Computed values

| formula | symmetry | system | method | remark | average outward movement of the atoms coordinating the defect site [angstrom] | largest host-atom relaxation distance [angstrom] |
|---|---|---|---|---|---|---|
| MnNi4Pd | F-43m, no. 216 | neutral palladium vacancy defect, 24 atoms per supercell | DFT-PBEsol | - | -0.009 | 0.025 |
| Co5Sb5Ta4 | I-4, no. 82 | neutral cobalt vacancy defect (8-fold site), 28 atoms per supercell | DFT (r2SCAN) | - | -0.050 | 0.096 |
| HfNbO6Pb2 | I4mm, no. 107 | neutral oxygen vacancy defect (site 2 of 3), 30 atoms per supercell | DFT (r2SCAN) | - | -0.124 | 0.207 |
| Fe8V4Y | I4/mmm, no. 139 | neutral antisite yttrium on the iron sublattice (site 1 of 2), 26 atoms per supercell | DFT-PBEsol | - | 0.161 | 0.230 |
| S5SeZn6 | C222, no. 21 | neutral sulfur vacancy defect (site 3 of 3), 24 atoms per supercell | hybrid DFT (HSE06) | - | -0.087 | 0.657 |
| HfN4Ti4 | I4/m, no. 87 | neutral titanium vacancy defect, 36 atoms per supercell | DFT (r2SCAN) | - | 0.067 | 0.110 |
| P3Sc7 | P63mc, no. 186 | neutral scandium vacancy defect (site 1 of 3), 40 atoms per supercell | DFT (r2SCAN) | - | 0.025 | 0.374 |
| InIrRhZr | I-4m2, no. 119 | neutral rhodium vacancy defect, 32 atoms per supercell | DFT (r2SCAN) | - | -0.026 | 0.073 |
| Al2AsGa6Sb7 | P3m1, no. 156 | neutral antisite arsenic on the aluminum sublattice (site 1 of 2), 48 atoms per supercell | DFT (r2SCAN) | - | 0.111 | 0.144 |
| B6Ba2O12Pb | R-3, no. 148 | neutral boron vacancy defect, 42 atoms per supercell | hybrid DFT (HSE06) | - | 0.387 | 0.800 |
| Mg3MnN3 | Cmcm | neutral Mg vacancy (5-fold site), 28-atom cell | DFT (r2SCAN) | - | 0.121 | 0.193 |
| In3N8Sc3Y2 | P-4m2, no. 115 | neutral antisite yttrium on the indium sublattice (site 1 of 3), 32 atoms per supercell | hybrid DFT (HSE06) | - | 0.006 | 0.033 |
| Sr4Pd5Zn3 | P-6m2 | neutral Zn vacancy (site 1 of 2), 36-atom cell | DFT (r2SCAN) | - | 0.105 | 0.105 |
| Ni4PdTi | F-43m, no. 216 | neutral palladium vacancy defect, 24 atoms per supercell | DFT (r2SCAN) | - | -0.010 | 0.021 |
| TaSi3C4 | Amm2 | neutral Ta vacancy, 32-atom cell | DFT (r2SCAN) | - | 0.080 | 0.155 |
| Hf5Pt3 | P63/mcm, no. 193 | neutral platinum vacancy defect, 32 atoms per supercell | DFT (r2SCAN) | - | 0.007 | 0.185 |
| Al5GaIn2N8 | Cm, no. 8 | neutral nitrogen vacancy defect (site 7 of 8), 32 atoms per supercell | DFT (r2SCAN) | - | -0.027 | 0.286 |
| La5Pb3Se | P63/mcm, no. 193 | neutral antisite selenium on the lead sublattice, 36 atoms per supercell | DFT (r2SCAN) | - | -0.026 | 0.082 |
| AlIn6N8Sc | C2/m, no. 12 | neutral nitrogen vacancy defect (site 3 of 4), 32 atoms per supercell | DFT (r2SCAN) | - | 0.023 | 0.160 |
| Cu3IrMg2 | R-3m, no. 166 | neutral antisite iridium on the copper sublattice, 24 atoms per supercell | DFT (r2SCAN) | - | 0.035 | 0.063 |
| CoHfIrSc | F-43m, no. 216 | neutral antisite iridium on the hafnium sublattice, 32 atoms per supercell | DFT (r2SCAN) | - | -0.004 | 0.104 |
| MnO8V3 | C2, no. 5 | neutral vanadium vacancy defect (site 2 of 2), 24 atoms per supercell | DFT-PBEsol | not the ground state | 0.460 | 0.786 |
| Al2Fe | Fddd, no. 70 | neutral iron vacancy defect, 48 atoms per supercell | DFT (r2SCAN) | - | 0.000 | 0.117 |
| Ir2MgSn2 | Pmmn, no. 59 | neutral iridium vacancy defect (8-fold site), 30 atoms per supercell | DFT (r2SCAN) | - | 0.002 | 0.133 |
| Be2F8NaRb3 | P-3m1, no. 164 | neutral rubidium vacancy defect (12-fold site), 28 atoms per supercell | DFT (r2SCAN) | - | 0.084 | 0.247 |
| C3N3NbTi5 | P3m1, no. 156 | neutral nitrogen vacancy defect (site 2 of 3), 48 atoms per supercell | DFT (r2SCAN) | - | 0.029 | 0.056 |
| Y6AsSb5 | C2/m | neutral Y-on-Sb antisite (site 2 of 3), 36-atom cell | DFT (r2SCAN) | - | 0.217 | 0.594 |
| Cl3NY2 | Pbcn, no. 60 | neutral nitrogen vacancy defect, 24 atoms per supercell | DFT (r2SCAN) | - | 0.054 | 0.192 |
| AgNaSe4Y2 | P2/m, no. 10 | neutral silver vacancy defect, 32 atoms per supercell | DFT (r2SCAN) | - | 0.056 | 0.070 |
| Ga6MgZr | P4/mmm, no. 123 | neutral zirconium vacancy defect, 32 atoms per supercell | DFT (r2SCAN) | - | -0.120 | 0.136 |
| C7GeSi6Sn2 | R3m, no. 160 | neutral antisite germanium on the carbon sublattice (site 7 of 7), 48 atoms per supercell | DFT (r2SCAN) | - | 0.307 | 0.511 |
| ordered Ta0.5Nb0.5C | R3m, no. 160 | neutral carbon vacancy defect (site 1 of 2), 28 atoms per supercell | DFT (r2SCAN) | - | 0.070 | 0.093 |